DFT results

Within LDA, a superlattice of alternating rutile TiO<sub>2</sub> and GeO<sub>2</sub> layers in the (100) orientation (1 and 3 cation planes in turn, stress-free, space group P2/m, the ideal rutile cell's axes) (remark: not checked against measurements) is found to have a lattice constant a of 4.438 Å, a lattice constant b of 4.436 Å, a lattice constant c of 2.870 Å, a volume per formula unit of 28.25 Å³ and a largest deviation of a cell angle from 90° of 0.1 degrees. Experiment gives Cu2TiIn (Fm-3m) a = 6.222 Å (Cu2MnAl type). Within PBEsol, Heusler Cu<sub>2</sub>TiIn in Fm-3m, No. 225 is found to have a lattice constant a of 6.163 Å. Within PBEsol, polar o-ZrO<sub>2</sub> co-doped on the cation sublattice with Ga (12.5%) and Ta (12.5%) (stress-free, one quasi-random Zr24Ga4Ta4O64 cell) (remark: not checked against measurements) is found to have a lattice constant a of 5.272 Å, a lattice constant b of 4.995 Å and a lattice constant c of 5.032 Å. wurtzite Al0.83Sc0.17N with Lu on 12.5% of the cation sites (stress-free, one quasi-random Al34Sc8Lu6N48 cell) was studied in PBEsol (remark: not checked against measurements), where its lattice constant a equals 3.270 Å and its lattice constant c equals 5.016 Å. ZrO<sub>2</sub> (Pca2₁) doped with Ce at 12.5% of the cation sublattice ((111) film at 0% biaxial strain, one quasi-random Zr28Ce4O64 cell) was studied in PBEsol (remark: not checked against measurements), where its lattice constant a equals 5.285 Å, its lattice constant b equals 5.106 Å and its lattice constant c equals 5.134 Å. wurtzite Al<sub>0.67</sub>Sc<sub>0.33</sub>N with 16.7% La on the cation sublattice ((0001) film at -3% biaxial strain, one quasi-random Al24Sc16La8N48 cell) was studied in r2SCAN+rVV10 (remark: not checked against measurements), where its lattice constant a equals 3.314 Å and its lattice constant c equals 5.346 Å. Experimentally, ZrP (Fm-3m) has a = 5.263 Å (α, NaCl type). rocksalt ZrP was studied in PBEsol, where its lattice constant a equals 5.2346 Å. layered hexagonal (held flat) ZnO with Mg on 66.7% of the cation sites (clamped to the wurtzite phase's (0001) plane at +1% biaxial strain, one quasi-random Mg32Zn16O48 cell) was studied in PBEsol (remark: not checked against measurements), where its lattice constant a equals 3.300 Å and its lattice constant c equals 4.480 Å. rock-salt AlN co-doped with 25 at.% Ca and 25 at.% Hf (cation basis) (stress-free, one quasi-random Al24Ca12Hf12N48 cell) was studied in LDA (remark: not checked against measurements), where its lattice constant a equals 4.390 Å. Within r2SCAN+rVV10, perovskite-type SrTiO<sub>3</sub> with 1 Sr on the Ti sublattice and 1 vacancy on the O sublattice per 8 formula units (lowest arrangement found, stress-free, space group P1, pseudocubic axes a ≤ b ≤ c) (remark: not checked against measurements) is found to have a lattice constant a of 3.892 Å, a lattice constant b of 3.948 Å, a lattice constant c of 4.021 Å, a volume per formula unit of 61.79 Å³, a mean bond angle at the anions that join octahedra of 163.6 degrees and a largest deviation of a cell angle from 90° of 0.3 degrees. Sr-doped, O-deficient anatase TiO<sub>2</sub> (1 Sr_Ti + 1 V_O in 12 f.u.) (lowest arrangement found, stress-free, space group P1, the ideal anatase cell's axes a ≤ b) was studied in PBEsol (remark: not checked against measurements; the anatase cell is partly reconstructed), where its lattice constant a equals 3.497 Å, its lattice constant b equals 3.711 Å, its lattice constant c equals 10.804 Å, its volume per formula unit equals 35.01 Å³ and its largest deviation of a cell angle from 90° equals 3.0 degrees. Hf<sub>0.5</sub>Zr<sub>0.5</sub>O<sub>2</sub> (polar orthorhombic Pca2₁) doped with La on 12.5% of the cation sublattice and charge-balanced by vacancies on 3.12% of O sites (stress-free, one quasi-random Hf14Zr14La4O62 cell) was studied in PBEsol (remark: not checked against measurements), where its lattice constant a equals 5.279 Å, its lattice constant b equals 5.106 Å and its lattice constant c equals 5.149 Å. Within r2SCAN+rVV10, rock-salt MgO with 1 Be for Mg in 16 formula units ((111) film at +2% biaxial strain, space group Cm, pseudocubic axes a ≤ b ≤ c) (remark: not checked against measurements) is found to have a lattice constant a of 4.221 Å, a lattice constant b of 4.224 Å, a lattice constant c of 4.224 Å, a volume per formula unit of 18.81 Å³ and a largest deviation of a cell angle from 90° of 1.2 degrees. Within PBEsol, perovskite SrZrO3 ((001) film at +1% biaxial strain, space group Pnma, pseudocubic axes a ≤ b) (remark: not checked against measurements) is found to have a lattice constant a of 4.130 Å, a lattice constant b of 4.130 Å, a lattice constant c of 4.058 Å, a volume per formula unit of 69.23 Å³ and a mean bond angle at the anions that join octahedra of 155.5 degrees. layered hexagonal (held flat) GaN with Dy on 33.3% of the cation sites (stress-free, one quasi-random Ga32Dy16N48 cell) was studied in PBEsol (remark: not checked against measurements), where its lattice constant a equals 3.542 Å and its lattice constant c equals 4.792 Å. wurtzite ZnO with 25% Be on the cation sublattice ((0001) film at +1% biaxial strain, one quasi-random Zn36Be12O48 cell) was studied in PBEsol (remark: not checked against measurements), where its lattice constant a equals 3.123 Å and its lattice constant c equals 4.947 Å. Within LDA, rutile TiO2 with 2 B for Ti and 1 O vacancy in 8 formula units (lowest arrangement found, stress-free, space group P1, the ideal rutile cell's axes a ≤ b) (remark: not checked against measurements; the rutile cell is probably only metastable) is found to have a lattice constant a of 4.533 Å, a lattice constant b of 4.606 Å, a lattice constant c of 2.905 Å, a volume per formula unit of 30.32 Å³ and a largest deviation of a cell angle from 90° of 0.8 degrees. Within PBEsol, anatase TiO2 with 4 Ge for Ti in 8 formula units (one quasi-random cell, stress-free, space group P2221, the ideal anatase cell's axes a ≤ b) (remark: not checked against measurements) is found to have a lattice constant a of 3.728 Å, a lattice constant b of 3.728 Å, a lattice constant c of 9.475 Å and a volume per formula unit of 32.91 Å³. Within LDA, RP Sr<sub>2</sub>HfO<sub>4</sub> ((001) film at 0% biaxial strain, space group P42/ncm, the ideal Ruddlesden-Popper cell's axes a ≤ b) (remark: not checked against measurements) is found to have a lattice constant a of 4.077 Å, a lattice constant b of 4.077 Å, a lattice constant c of 12.314 Å, a volume per formula unit of 102.35 Å³ and a mean bond angle at the anions that join octahedra of 169.8 degrees. Within r2SCAN+rVV10, zb-Al<sub>0.67</sub>Sc<sub>0.33</sub>N:Lu with Lu on 16.7% of cation sites (stress-free, one quasi-random Al24Sc16Lu8N48 cell) (remark: not checked against measurements) is found to have a lattice constant a of 4.650 Å. Within r2SCAN+rVV10, GaN with 41.7% cation-site Sc doping in the layered-hexagonal (h-BN-type) phase, layers held planar (clamped to the wurtzite phase's (0001) plane at -2% biaxial strain, one quasi-random Ga28Sc20N48 cell) (remark: not checked against measurements) is found to have a lattice constant a of 3.266 Å and a lattice constant c of 4.950 Å. ZrO<sub>2</sub> (polar orthorhombic Pca2₁) doped with Pr on 6.25% of the cation sublattice and charge-balanced by vacancies on 1.56% of O sites (stress-free, one quasi-random Zr30Pr2O63 cell) was studied in r²SCAN (remark: not checked against measurements), where its lattice constant a equals 5.313 Å, its lattice constant b equals 5.097 Å and its lattice constant c equals 5.138 Å. KTaO<sub>3</sub> crystallized in a perovskite lattice ((001) film at -1% biaxial strain, space group P4mm, pseudocubic axes a ≤ b) was studied in LDA (remark: not checked against measurements), where its lattice constant a equals 3.918 Å, its lattice constant b equals 3.918 Å, its lattice constant c equals 3.973 Å, its volume per formula unit equals 60.98 Å³ and its mean bond angle at the anions that join octahedra equals 178.8 degrees. wurtzite Al<sub>0.83</sub>Sc<sub>0.17</sub>N with 33.3% Ga on the cation sublattice (stress-free, one quasi-random Al24Ga16Sc8N48 cell) was studied in r2SCAN+rVV10, where its lattice constant a equals 3.198 Å and its lattice constant c equals 5.091 Å. wurtzite Al<sub>0.67</sub>Sc<sub>0.33</sub>N in which Mg replaces 6.25% of the cations and 2.08% of the N sites are left vacant for charge compensation (stress-free, one quasi-random Al29Sc16Mg3N47 cell) was studied in LDA (remark: not checked against measurements), where its lattice constant a equals 3.274 Å and its lattice constant c equals 4.893 Å. Within LDA, wurtzite GaN with 33.3% La on the cation sublattice ((0001) film at +3% biaxial strain, one quasi-random Ga32La16N48 cell) (remark: not checked against measurements) is found to have a lattice constant a of 3.496 Å and a lattice constant c of 5.302 Å. rock-salt GaN co-doped with 2.08 at.% Li and 4.17 at.% Zr (cation basis) (stress-free, one quasi-random Ga45Zr2LiN48 cell) was studied in PBEsol (remark: not checked against measurements), where its lattice constant a equals 4.243 Å. wurtzite AlN with Sc on 16.7% of the cation sites, with the dopants filling whole columns along c (stress-free, Al40Sc8N48 cell) was studied in r2SCAN+rVV10, where its lattice constant a equals 3.181 Å and its lattice constant c equals 4.990 Å. B3 (zinc blende) Ga<sub>0.75</sub>Sc<sub>0.25</sub>N with compensating vacancy fractions of 4.17% on the cation site and 4.17% on the N site (stress-free, one quasi-random Ga34Sc12N46 cell) was studied in LDA, where its lattice constant a equals 4.556 Å. Within r²SCAN, polar orthorhombic (Pca21) ZrO2 with Gd on 3.12% of the cation sites and F on 1.56% of the anion sites (stress-free, one quasi-random Zr31GdO63F cell) (remark: not checked against measurements) is found to have a lattice constant a of 5.297 Å, a lattice constant b of 5.084 Å and a lattice constant c of 5.113 Å. Within PBEsol, wurtzite Al<sub>0.75</sub>Sc<sub>0.25</sub>N with 50% Ga on the cation sublattice (stress-free, one quasi-random Ga24Sc12Al12N48 cell) is found to have a lattice constant a of 3.251 Å and a lattice constant c of 5.142 Å. Within PBEsol, polar orthorhombic (Pca21) Hf0.25Zr0.75O2 with uncompensated vacancies on 3.12% of the O sites (stress-free, one quasi-random Zr24Hf8O62 cell) (remark: not checked against measurements) is found to have a lattice constant a of 5.247 Å, a lattice constant b of 5.044 Å and a lattice constant c of 5.044 Å.